Calculated properties

formula, symmetry, system, theory, remark, result
the gas-phase dissociation Sn(iPr)(NMe2) → Sn(NMe2) + iPr, -, -, ωB97M-V//ωB97X-D3(BJ), not checked against measurements, bond dissociation energy D_0 2.06 eV
amorphous Si3N4 with 4.3 NH2 and 4.3 NH per nm², -, "MoCl5 adsorbed on a full inhibitor layer of methanesulfonic acid (bound by MeSO3H + NH2* → CH3SO3* + NH3; 3.4 per nm²), 1.16 nm² cell, gas at 10 Pa", transition-state theory on rev-vdW-DF2//r2SCAN+rVV10, not checked against measurements; one patch of a glass that a learned potential made; the slab has a lower form; with estimated vibrations, "log10 of the equilibrium fractional coverage of the molecular (non-dissociated) precursor state at 400 °C, ignoring its reactions -10.4"
Rb2Hg7, P-3m1, r2SCAN structure, r2SCAN + Boltzmann transport with a constant mean free path, "this method missed its lab check; the bands' parts of the mean Hall coefficient nearly cancel, so unequal scattering could change even its sign", "ordinary Hall coefficient for B ∥ a and ωcτ ≪ 1 at 295 K (RH < 0 for electrons) -4.45 ×10⁻¹⁰ m³/C; 295 K low-field ordinary Hall coefficient (B along c, electrons negative, holes positive) 2.39 ×10⁻¹⁰ m³/C; ordinary Hall effect (OHE) coefficient averaged over orientations at 295 K (weak field, negative for electrons) -2.17 ×10⁻¹⁰ m³/C"
free-standing (001) slab of tetragonal (P42/nmc) ZrO2 with 6 cation layers, -, "indexed on a 3.6 × 3.6 × 5.2 Å cell, with 2 HF taken up on each face per 26 Å² cell", LDA on r2SCAN+rVV10 geometries, not checked against measurements; it may have no barrier to the lower form; only metastable, "specific surface energy (mean of both faces, relative to the crystal and free HF at 0 K) -0.8 J m⁻²; energy with respect to the bulk monoclinic (P21/c) phase and isolated HF at 0 K -170.8 meV per cation; reaction energy per HF taken up by the bare film (negative if exothermic) -2.019 eV"
RuAl (ruthenium aluminide), Pm-3m, "in shear on (110) along [1-10], other stresses relaxed", RPBE, -, Cauchy shear stress τ under 21% shear deformation 15.7 GPa; Cauchy shear stress τ under 22.5% shear deformation 16.2 GPa; Cauchy shear stress τ under 23.5% shear deformation 16.1 GPa; Cauchy shear stress τ under 24.5% shear deformation 15.6 GPa; Cauchy shear stress τ under 28% shear deformation 13.4 GPa
the reaction NiCp(NO)(g) + 4 SiH3Cl(g) → NiSi2(s) + 2 SiCl2(g) + 2 C2H2(g) + CO(g) + 5 H2(g) + NH3(g), -, -, RPBE//rev-vdW-DF2, "this method missed its lab check, putting depositions too far uphill", ΔEel for the reaction 3.80 eV; reaction free energy at 200 °C with each gas at 1 bar -0.41 eV; reaction free energy at 300 °C with each gas at 1 bar -1.22 eV; reaction free energy at 400 °C with each gas at 1 bar -2.04 eV
"WS2 (3 layers, stacked AbA BcB CaC)", -, "sites lettered from the bottom, anions in capitals", optB86b-vdW, not checked against measurements, calculated energy band gap 1.2 eV
wurtzite GaN, P63mc, "Ru on Ga's site, net spin 3 μB at charge 0 and 4 μB at charge -1, in a metastable form at charge 0", HISS, a lower electronic state was found; the spin is unsure; such values missed their lab check, "vertical luminescence energy for conduction-band electron capture, initial defect charge 0 0.66 eV; vertical absorption energy for exciting an electron from the defect at charge -1 to the conduction band 2.21 eV; vertical emission energy for recombination of a valence band hole with the defect in charge state -1 1.85 eV; vertical optical ionization energy, hole to the valence band, initial charge state 0 3.40 eV"